orthorhombic VPbS₃ in Cmc2₁, no. 36, AFM, alternating (001) planes by HSE06 (remark: doubtful: it includes the strain energy of another functional's geometry) => energy relative to the ferromagnetic start 19.52 meV per V atom
rhombohedral V₂ZnO₄ in R3m, no. 160, spin-restricted by MS1 (remark: doubtful: it includes the strain energy of another functional's geometry) => energy relative to the ferromagnetic start 325.7 meV per V atom
trigonal SnV₂O₆ in P3̄1m, no. 162, spin-restricted by LAK (remark: doubtful: it includes the strain energy of another functional's geometry) => energy relative to the ferromagnetic start 282.7 meV per V atom
cubic VKCs₂Br₆ in Fm3̄m, no. 225, spin-restricted by MS2 (remark: doubtful: it includes the strain energy of another functional's geometry) => energy relative to the ferromagnetic start 1364 meV per V atom
trigonal PtVS₃Se in P3m1, no. 156, AFM, alternating (0001) planes by TM (remark: doubtful: it includes the strain energy of another functional's geometry) => energy relative to the ferromagnetic start -1.31 meV per V atom
monoclinic V₂La₅O₁₂ in C2/m, no. 12, spin-restricted by mBEEF (remark: doubtful: it includes the strain energy of another functional's geometry) => energy relative to the ferromagnetic start 164.3 meV per V atom
K2VCl3F in Immm, spins alternating (110) planes by r2SCAN (remark: doubtful) => energy relative to the ferromagnetic start -37.10 meV per V atom
monoclinic VBr₃ in C2/m, no. 12, AFM, alternating (001) planes by r2SCAN (remark: doubtful: it includes the strain energy of another functional's geometry) => energy relative to the ferromagnetic start 0.14 meV per V atom
rhombohedral VMgO₃ in R3̄, no. 148, AFM, alternating (101̄0) planes by LDA (remark: doubtful: it includes the strain energy of another functional's geometry) => energy relative to the ferromagnetic start 73.23 meV per V atom
monoclinic Nb₂VAlO₈ in Cm, no. 8, spin-restricted by TM (remark: doubtful: it includes the strain energy of another functional's geometry) => energy relative to the ferromagnetic start 806.5 meV per V atom
trigonal Pt₂V₂Se₅Te₃ in P3m1, no. 156, AFM, alternating (0001) planes by mBEEF (remark: doubtful: it includes the strain energy of another functional's geometry) => energy relative to the ferromagnetic start -2.84 meV per V atom
monoclinic VF₄ in P2₁/c, no. 14, spin-restricted by r2SCAN+D3(BJ) => energy relative to the ferromagnetic start 501.2 meV per V atom